* MgSrNI (space group P63mc): DFT-HSE06 calculated smallest direct gap 2.606 eV
* InGeS3 (space group C2/m), -1% biaxial strain in the (001) plane: HISS calculated smallest direct gap 2.268 eV
* Au2N2C2SO (space group Pm), +2% biaxial strain in the (001) plane: TPSSh calculated smallest direct gap 3.087 eV
* In3GaP3As (space group Cm): DFT-r2SCAN calculated smallest direct gap 0.753 eV
* ordered In0.25Al0.75As0.5Sb0.25P0.25 (space group Pm): HISS calculated smallest direct gap 1.619 eV, orientationally averaged effective hole mass (harmonic average) 0.231 m₀
* MgAu2SiSe4 (space group Pmn21): DFT-HSE06 calculated smallest direct gap 2.183 eV, polycrystalline shear modulus in the Voigt-Reuss-Hill approximation 7.29 GPa, Young's modulus (Voigt–Reuss–Hill average) 18.35 GPa, VRH Poisson's ratio 0.259, polycrystalline longitudinal elastic wave velocity v_l 1.921 km/s, shear sound speed (polycrystalline) 1.095 km/s
* Zn3Se2Te (space group Imm2), +3% biaxial strain in the (001) plane, other dimensions held: LC-ωPBE calculated smallest direct gap 6.347 eV
* Mg2CaNSb (space group P4/mmm): DFT-HSE06 calculated smallest direct gap 0.675 eV, median photon energy hν for optical transitions 4.173 eV
* AgTeO (space group P1), -3% biaxial strain in the (001) plane, other dimensions held: DFT-HSE06 calculated smallest direct gap 1.587 eV
* FrK4Br5 (space group Immm), +3.6% uniaxial strain along [010], other dimensions held: DFT-PBEsol calculated smallest direct gap 4.042 eV
* ZnAg2SiO4 (space group I-4): DFT-HSE06 calculated smallest direct gap 2.524 eV, orientationally averaged effective hole mass (harmonic average) 2.106 m₀
* magnesium cyanamide (space group R-3m), +1% uniaxial strain along [0001], other dimensions held: DFT-HSE06 calculated smallest direct gap 5.924 eV, energy relative to the unstrained structure 1.250 meV per atom, uniaxial stress σ (positive in tension) 3.919 GPa
* B2AsSb (space group R3m), +3% uniaxial strain along [1-100]: DFT-HSE06 calculated smallest direct gap 1.679 eV
* cesium hexafluoroaurate (space group R-3m), +1% biaxial strain in the (0001) plane: PBEsol+D3(BJ) calculated smallest direct gap 2.112 eV
* ordered In0.6Ga0.4P0.8As0.2 (space group Imm2), -0.5% biaxial strain in the (001) plane: DFT-HSE06 calculated smallest direct gap 1.360 eV, energy relative to the unstrained structure 0.416 meV per atom, mean biaxial stress (tension positive) -0.559 GPa
* Zn4Hg2TeSSe4 (space group C2), +2.4% shear strain between [100] and [010]: DD-r2SCANH calculated smallest direct gap 1.424 eV
* AlCd3ScO6 (space group R3m): evGW0@PBEsol calculated smallest direct gap 1.934 eV
* B4PAsSb2 (space group Amm2): DFT-r2SCAN calculated smallest direct gap 0.859 eV
* Ag2HgGeTe4 (space group I-4): HISS calculated smallest direct gap 0.955 eV
* ordered In0.25Al0.75P0.5As0.5 (space group R3m), +2% biaxial strain in the (0001) plane, other dimensions held: DFT-HSE06 calculated smallest direct gap 2.255 eV, energy relative to the unstrained structure 10.48 meV per atom, mean biaxial stress (tension positive) 3.502 GPa
* ordered In0.5Ga0.5P0.25As0.75 (space group P3m1), +1.2% uniaxial strain along [0001]: CAM-B3LYP calculated smallest direct gap 2.646 eV, energy relative to the unstrained structure 1.610 meV per atom, uniaxial stress σ (positive in tension) 1.729 GPa
* Ga2S3 (space group I41md): DFT-PBEsol calculated smallest direct gap 2.499 eV; vs experimental value: Ga2S3 (α, monoclinic, Cc): optical gap 3.44 eV
* CdRbSbBr3Cl3 (space group P1), -0.8% uniaxial strain along [100]: DFT-PBEsol calculated smallest direct gap 3.138 eV
* HfSSe (space group P3m1), -2.4% biaxial strain in the (0001) plane, other dimensions held: mTASK calculated smallest direct gap 1.754 eV